{"formula": "Na2PtC2", "sg": "P-3m1", "xc": "r²SCAN+rVV10", "density [g/cm³]": 4.97, "energy above competing phases [meV/atom]": 24, "cohesive energy [eV/atom]": 4.85}
{"formula": "Ta2MoH2", "sg": "C2/m", "xc": "r2SCAN", "density [g/cm³]": 13.49, "energy above competing phases [meV/atom]": 37, "states at Fermi level [per eV per atom]": 0.25}
{"formula": "MgCd2MoO6", "sg": "C2/m", "xc": "r2SCAN", "density [g/cm³]": 6.40, "cohesive energy [eV/atom]": 4.60}
{"formula": "LiBaSn3", "sg": "I-4m2", "xc": "r2SCAN", "density [g/cm³]": 5.52, "cohesive energy [eV/atom]": 3.18, "states at Fermi level [per eV per atom]": 0.401}
{"formula": "Sc6CoTe2", "sg": "P-62m", "xc": "r²SCAN+rVV10", "density [g/cm³]": 5.03, "energy above competing phases [meV/atom]": -7, "cohesive energy [eV/atom]": 4.63, "states at Fermi level [per eV per atom]": 0.96}
{"formula": "PdAgBe4", "sg": "F-43m", "xc": "PBEsol", "density [g/cm³]": 6.80, "states at Fermi level [per eV per atom]": 0.25}
{"formula": "Nb2Pt3Sn3", "sg": "R3m", "xc": "r2SCAN", "density [g/cm³]": 11.38, "cohesive energy [eV/atom]": 5.40, "states at Fermi level [per eV per atom]": 0.31}
{"formula": "ThRe2B2C", "sg": "Immm", "case": "spin-restricted", "xc": "r2SCAN", "density [g/cm³]": 13.40, "cohesive energy [eV/atom]": 7.17, "states at Fermi level [per eV per atom]": 0.326}
{"formula": "K4Ti3S14", "sg": "C2/c", "xc": "r²SCAN+rVV10", "density [g/cm³]": 2.54, "energy above competing phases [meV/atom]": -34, "cohesive energy [eV/atom]": 4.10}
{"formula": "MgAl2Te3Se", "sg": "R3m", "xc": "r²SCAN+rVV10", "density [g/cm³]": 4.37, "cohesive energy [eV/atom]": 3.58}
{"formula": "CaPO3", "sg": "C2/m", "xc": "r2SCAN", "density [g/cm³]": 2.99, "cohesive energy [eV/atom]": 5.69}
{"formula": "Y2CSe", "sg": "R-3m", "xc": "r2SCAN", "density [g/cm³]": 5.52, "energy above competing phases [meV/atom]": -49, "cohesive energy [eV/atom]": 6.01}